DFT results

## AlGa₂P₂As (Imm2)
PBEsol results
remark: without LO-TO splitting
highest-frequency Γ mode without LO–TO splitting: 426 cm^-1